Calculated properties

EtI adsorbed on α-cristobalite SiO2(101) with 4.9 single silanols per nm², molecular adsorbate, areal density 0.61 nm⁻²; ωB97M-V//r2SCAN+rVV10 (remark: the same calculation in r2SCAN+rVV10 missed its lab check); adsorption energy (negative if bound) -0.51 eV
Si(100)-(2×1) with one H on each dimer atom and adsorbed SiH$_{3}$, molecular adsorbate, areal density 0.85 nm⁻²; r2SCAN+rVV10 (remark: not checked against measurements; a bond of the surface opens); adsorption energy (negative if bound) -0.76 eV
3-hexyne adsorbed on bare Mo(110), molecular adsorbate, areal density 0.89 nm⁻²; rev-vdW-DF2 (remark: the same calculation in r2SCAN+rVV10 missed its lab check); adsorption energy (negative if bound) -4.14 eV
HF on chlorinated monoclinic HfO$_{2}$($\bar{1}$11) with 2.3 terminal and 6.9 bridging Cl per nm², molecular adsorbate, areal density 0.76 nm⁻²; RPBE-D3//r2SCAN+rVV10 (remark: not checked against measurements; at best metastable, as a reacted form is lower in r2SCAN+rVV10); adsorption energy (negative if bound) -0.27 eV
CpH adsorbed on Ru(0001), with a full layer of H in fcc hollows, molecular adsorbate, areal density 0.99 nm⁻²; rev-vdW-DF2 (remark: not checked against measurements); adsorption energy (negative if bound) -0.45 eV
NH$_{2}$ adsorbed on hydroxylated α-Al$_{2}$O$_{3}$(0001) with 15.3 × 10¹⁴ bridging OH per cm², molecular adsorbate, areal density 0.73 nm⁻²; r2SCAN+rVV10 (remark: not checked against measurements); adsorption energy (negative if bound) -0.41 eV